Computed values

Task: estimate the DFT-PBE result for PbSi7 in Cm.
Answer: theoretical band gap 0.00 eV

Q: What does PBE+U give for MnNi2Sn3O9 in C2/c?
A: The ΔEf is -1.64 eV/atom.

Q: What does PET-OMat-S+D3(BJ) (machine-learned potential) give for Cd2AsCl in R3m?
A: The lowest zone-center optical phonon frequency (negative if imaginary) is 27.25 cm^-1.

Task: estimate the DFT-r2SCAN result for InGaPAs in P3m1.
Answer: theoretical band gap 0.78 eV